First-principles data

Formula	Symmetry	System	Theory	Ordering energy ΔE_ord from a machine-learned interatomic potential, in cells optimised with that potential and not with DFT [meV/atom]
AlW4	I4/m	-	a learned potential, in random cells that it relaxed and DFT didn't	26
Al20MgLi2	I4/mmm	pair: Al Li	a learned potential, in random cells that it relaxed and DFT didn't	-5
TaHf2O2N3	Cmcm	pair: Hf Ta	a learned potential, in random cells that it relaxed and DFT didn't	1
Fe2Co3Al	P-3m1	pair: Al Fe	a learned potential, in random cells that it relaxed and DFT didn't	11
Sn8AlBePd39Sc7	Imm2	pair: Be Pd	a learned potential, in random cells that it relaxed and DFT didn't	6
HfMgB4	P6/mmm	pair: Hf Mg	a learned potential, in random cells that it relaxed and DFT didn't	-1
ZnRe6Mo2W3Hf6	C2	pair: Re W	a learned potential, in random cells that it relaxed and DFT didn't	10
B2 RhFe	-	-	a learned potential, in random cells that it relaxed and DFT didn't	129